First-principles data

Y₄Zr₄Bi₃Sb [No. 38]
functional: r2SCAN
mean distance from Bi to its 9 nearest neighbours: 3.147 Å

Sc₈C₂Bi₃Pb [No. 38]
functional: r2SCAN
mean distance from Bi to its 9 nearest neighbours: 3.162 Å

Sc₄CBiPb [No. 63]
functional: r2SCAN
mean distance from Bi to its 9 nearest neighbours: 3.156 Å